Calculated properties

Q: What does r2SCAN+U give for Fe3TiSb2(PO4)6 in P1, No. 1?
A: The Sb 5p orbital occupancy per atom is 1.3, the DOS-weighted average of E − E_VBM over occupied Sb 5p states is -6.31 eV, the P 3p orbital occupancy per atom is 1.0, the DOS-weighted average of E − E_VBM over occupied P 3p states is -7.19 eV, the O 2p orbital occupancy per atom is 5.0 and the DOS-weighted average of E − E_VBM over occupied O 2p states is -5.09 eV.

Task: estimate the r2SCAN+rVV10 result for NaSrTbCl6 in P-31c, No. 163.
Answer: Tb 5d orbital occupancy per atom 1.6, Cl 3p orbital occupancy per atom 5.6 and DOS-weighted average of E − E_VBM over occupied Cl 3p states -1.05 eV

Q: What does r²SCAN give for SrCu5Au7 in Imm2?
A: The Cu 3d orbital occupancy per atom is 9.8, the barycentre of the filled part of the Cu 3d band referenced to the Fermi energy is -2.59 eV, the Au 5d orbital occupancy per atom is 9.8 and the barycentre of the filled part of the Au 5d band referenced to the Fermi energy is -4.53 eV.

Q: What does r²SCAN give for LaAcH6 in R-3m?
A: The Ac 5f orbital occupancy per atom is 0.5, the DOS-weighted average of E − E_VBM over occupied Ac 5f states is -3.76 eV, the H 1s orbital occupancy per atom is 1.1 and the DOS-weighted average of E − E_VBM over occupied H 1s states is -4.47 eV.